HSE run on Ni2Pd2SbAs [P4mm] finished: formation energy from the elements = -0.4 eV per atom
OFR2 run on IrSbTe [Pmn21] (remark: doubtful: it includes the strain energy of another functional's geometry) finished: formation energy from the elements = -0.5 eV per atom